Calculated properties

DD-r2SCANH predicts that a neutral aluminum-site vacancy (V_Al) in AlBrI2 [Cm, No. 8] (simulation box of 36 atoms) has a theoretical maximum gap around the Fermi energy of 2.642 eV, a theoretical E_LUMO − E_HOMO of 0.000 eV and a largest atomic spin magnetic moment of 0.126 Bohr magnetons.